Calculated properties

When V₂HfO₇ [Pa3̄, no. 205] (element: V) is calculated with harmonic phonons in HSE06 (as a correction to r2SCAN's), the one-dimensional root-mean-square displacement of vanadium at 0 K (HSE06) is 0.0386 Å and the one-dimensional root-mean-square displacement of vanadium at 298 K (HSE06) is 0.087 Å.